According to PBE+SOC, MgCdS2 (space group R-3m) has a mean electron effective mass of 0.29 m_e.
According to PBE, PX-phase TiPbO3 has a mean electron effective mass of 1.11 m_e.
According to PBEsol, hexagonal LiK5Se3 (space group P-62m) has a mean electron effective mass of 0.29 m_e.
At the PBEsol level, a sheet of In2Ga2SSe3 (-1.5% biaxial strain in its plane) shows a mean electron effective mass of 0.22 m_e.
According to PBE+D3(BJ), trigonal GaIn3S4 (space group P3m1) (on the lattice of In3GaSe4) has a mean electron effective mass of 0.17 m_e.
According to r²SCAN+rVV10, ferroelectric orthorhombic ZrO2 (remark: doubtful) has a mean electron effective mass of 1.31 m_e.
At the LDA level, orthorhombic HfSnSi2O8 (space group Imm2) shows a mean electron effective mass of 0.35 m_e.
At the LAK level, tetragonal AgNaSe (space group I4/mmm) (remark: doubtful: the cell isn't fully relaxed) shows a mean electron effective mass of 0.37 m_e.